Calculated properties

## Si6C5Ge [P-4m2]
r2SCAN results
average DOS within approximately ±0.4 eV of the Fermi level: 0.114 states/eV per atom

## TaMg2N3 [C2/c], (110) slab, film 9.9 angstroms in thickness
HSEsol results
theoretical minimum direct band gap: 2.994 eV

## TiRh2Sn [I4/mmm], (100) surface, 8.2 Å film
PBEsol results
average DOS within approximately ±0.2 eV of the Fermi level: 0.818 states/eV per atom

## Ge8S3Se3Te2 [Cm]
rVV10 results
enthalpy of formation: -0.3 eV per atom